Computed values

compound, symmetry, case, theory, remark, result
CaMnIrGe2, I-4m2, "(100) surface, 6.0 Å film", HISS, -, work function 3.86 eV
(100)-oriented LaPdAuGe2 surface, #129, 6.6 Å thick film, PET-MAD-S 1.6 (machine-learned potential), -, surface energy 1.07 J/m²
Ga5SnP2As2Sb2, #1, dopants close together, DFT (LDA), doubtful: it includes the strain energy of another functional's geometry, interaction energy of the pair (negative for attraction) -0.062 eV
LaCoNi, P-6m2, "neutral H interstitial, 24-atom cell", vdW-DF2, -, density of states within about 0.4 eV of the Fermi level 1.100 states/eV per atom
(110)-oriented chalcopyrite GaAlAs2 surface, -, 6.0 Å thick film, DFT-r2SCAN, -, electron affinity 4.85 eV
BaScCuSe3, #63, "I_{Se} (4-fold site), substituted fraction x = 1/18", PET-OMAD-S (machine-learned potential), -, substitution energy 1.21 eV
Sn2TeSe, #123, -, DFT (LDA), "doubtful: differences from other cells or methods may come from unequal k-meshes, smearings or other settings", highest zone-centre vibration of the computed cell 118.5 cm⁻¹
(0001)-oriented Ca2Pd6Si surface, #166, 15.1 Å thick film, HISS, -, theoretical band gap 0.00 eV
CaCdI4, #12, -, HSE06+D3, doubtful, hole mass (harmonic mean over directions) 0.847 m_e
Ti4Cu2O, #227, "In_{Cu}, substituted fraction x = 1/8", r2SCAN+D3(BJ), -, density of states within about 0.4 eV of the Fermi level 0.675 states/eV per atom; spin polarisation near the Fermi level -17.67 %; net spin moment of the cell 6.368 μB; largest spin moment on one atom 0.481 μB
Ag6Cu3Al2In, #12, -, vdW-DF3-opt2, doubtful: it includes the strain energy of another functional's geometry, formation energy -0.01 eV per atom
Ta3WC4, #12, -, r2SCAN+SOC, -, density of states within about 0.4 eV of the Fermi level 0.337 states/eV per atom